Calculated properties

When BCaNPt (P4/nmm, no. 129) is calculated with PET-OMAD-S (machine-learned potential), the c44 is 58.00 GPa, the Hill-averaged Poisson ratio is 0.300, the longitudinal sound velocity vl (polycrystalline) is 5.408 km s⁻¹, the transverse acoustic velocity vT in polycrystalline form is 2.891 km s⁻¹ and the Debye temperature (elastic) is 405.7 K.

When VPd2Cd (Cmmm) is calculated with r2SCAN meta-GGA, the average volume per atom is 15.4 A^3/atom.

We ran HSE06 hybrid DFT on CGaSc2Zr (P4/mmm, no. 123) (constrained to the Sc2TiGaC lattice) and found that its theoretical band-gap energy is 0.00 eV.

We ran HISS+SOC on Na2UO4 (sodium monouranate) (I4/mmm, no. 139) and found that its theoretical lowest direct band-gap energy E_dir is 4.904 eV.

We ran DFT (PBEsol) on Na2TeF6 (P-31m) and found that its theoretical band-gap energy is 4.09 eV.

When Zn2SSe (I-42d) (-0.5% biaxial strain in the (110) plane) is calculated with DD-RSH-CAM, the theoretical lowest direct band-gap energy E_dir is 3.346 eV.

When B4 magnesium selenide (+2.25% axial strain in the [1-100] direction) is calculated with r2SCAN meta-GGA, the lowest zone-center optical phonon frequency (negative if imaginary) is 60.63 cm⁻¹.

When Ba2H8PdPt (C2/m, no. 12) is calculated with HSE06 hybrid DFT, the theoretical band-gap energy is 2.97 eV.